hexagonal C2PTi3(10-10) in No. 194 by DFT-r2SCAN -> work function Φ 4.47 eV
orthorhombic AuBaGe3Sr(110) in No. 69 by DFT-r2SCAN -> work function Φ 3.10 eV
tetragonal BrCu2S(102) in No. 122 by r2SCAN+rVV10 -> work function Φ 5.77 eV
tetragonal AlAuNi2(212) in No. 123, treated as non-magnetic by DFT-r2SCAN -> work function Φ 4.75 eV